Simulation summary

Formula, Symmetry, System, Functional, Result
tetragonal Gd₂AgZn intermetallic, P4/mmm, "(110) slab, slab thickness = 5.1 Å", r2SCAN, density of states within about 0.2 eV of the Fermi level 0.915 states/eV per atom; spin polarisation near the Fermi level 31.84 %; largest spin moment on one atom 7.484 μB
monoclinic Sc₆Ge₂PTe₃, C2/m, "(010) slab, slab thickness = 17.7 Å", LDA, density of states within about 0.2 eV of the Fermi level 0.415 states/eV per atom
hexagonal HfPo, P6₃/mmc, "(101̄0) slab, slab thickness = 12.8 Å", r2SCAN, density of states within about 0.2 eV of the Fermi level 0.245 states/eV per atom
tetragonal zirconium titanium vanadium nitride Zr₂Ti₂VN₅, I4mm, "(110) slab, slab thickness = 6.5 Å", r2SCAN, density of states within about 0.2 eV of the Fermi level 0.437 states/eV per atom